SevenNet-0 (machine-learned potential) run on Ba2SrZr2HfO9 (space group P-3m1, #164) finished: softest optical mode frequency at q = 0 (negative if unstable) = -90.58 cm⁻¹